First-principles data

According to r2SCAN+U, Ce3(BO3)2Cl3 [P63/m] has a μ_Ce of 0.95 μ_B.